Formula; Method; Remark; ΦBn [eV]; ΦBp [eV]
Fm-3m Al(111) on P63/mmc LiNbO2(0001); r2SCAN+rVV10 with HSE06 band edges; this method failed a lab check: a barrier's change between two metals on one substrate; 2.19; 0.169